Calculated properties

- SrZn2Al6 in P4/mmm, potassium substituting for strontium, 1 in 4: r²SCAN DOS near E_F (about ±0.4 eV) 0.384 states/eV per atom
- Nb4AgSnC2 in P-6m2, neutral Sn interstitial, 32-atom cell: v2-sregTM DOS near E_F (about ±0.4 eV) 0.462 states/eV per atom